Calculated properties

| compound | symmetry | method | effective isotropic shear modulus μ [GPa] | orientation-averaged Young's modulus [GPa] | isotropic Poisson's ratio | stiffness matrix element C11 [GPa] | stiffness matrix element C12 [GPa] | stiffness matrix element C13 [GPa] | expt. |
|---|---|---|---|---|---|---|---|---|---|
| B2 FeAl | - | r2SCAN meta-GGA | 56.9 | 146 | 0.280 | 114 | 100 | 86.5 | Young's modulus 263 GPa (ordered bcc) |
| Ca₂N | R3̄m | r²SCAN+D4 | 16.1 | 42.3 | 0.310 | 108 | 29.6 | 5.6 | - |